crystal	theory	remark	directionally averaged hole effective mass (harmonic mean) [m_0]
O3-NaScO2	PBEsol	doubtful	0.973